Simulation summary

With r²SCAN, we obtain for intermetallic Ca₂Ag₆In [No. 164] a resistivity–mean free path product along the worst axis of 18.5 ×10⁻¹⁶ Ω m². With r²SCAN, we obtain for MnFeRu2 [P4/mmm] a resistivity–mean free path product along the worst axis of 13.7 ×10⁻¹⁶ Ω m².